Computed values

the study of adsorption in HSE06+D4 (starting from r²SCAN's structures) run on Mg1 Se2 Zn1 (P-4m2), (112) facet, slab: large finished: E_ads of CO (HSE06+D4) = -0.56 eV
the study of adsorption in HSE06+D4 (starting from r²SCAN+rVV10's structures) run on Hf1 Na2 Te3 (C2/m), (131) facet, slab: large finished: E_ads of CO (HSE06+D4) = -0.76 eV
the study of adsorption in HSE06+D4 (starting from r²SCAN's structures) run on Ag1 Ba1 Li1 O4 Si1 (I-4), (100) facet, slab: large finished: E_ads of CO (HSE06+D4) = -1.13 eV
the study of adsorption in HSE06+D4 (starting from r²SCAN's structures) run on Cu1 S4 Sc1 Zn2 (I-42m), (101) facet, slab: large finished: E_ads of CO (HSE06+D4) = -0.72 eV
the study of adsorption in HSE06+D4 (starting from r²SCAN+rVV10's structures) run on Ba4 Hf1 O10 Pu2 (P2_1/c), (100) facet, slab: large finished: E_ads of CO (HSE06+D4) = -0.92 eV
the study of adsorption in HSE06+D4 (starting from r²SCAN's structures) run on CuNiVO4 (Cmcm), (010) surface finished: E_ads of CO (HSE06+D4) = -0.75 eV, E_ads of H2O (HSE06+D4) = -0.96 eV, HSE06-D4 relative adsorption energy ΔΔE_ads(CO − H2O) = 0.21 eV
the study of adsorption in HSE06+D4 (starting from r²SCAN+rVV10's structures) run on Cd3 S2 Te1 (Fdd2), (010) facet finished: E_ads of CO (HSE06+D4) = -0.31 eV
the study of adsorption in HSE06+D4 (starting from r²SCAN+rVV10's structures) run on BeGa2Se4 (Pmn21), (010) surface finished: E_ads of CO (HSE06+D4) = -0.68 eV